{"compound": "GaAl6Sb7", "space_group": "R3m, No. 160", "method": "r2SCAN", "remark": "without LO-TO splitting", "maximum zone-center phonon frequency (no LO-TO splitting) [1/cm]": 332}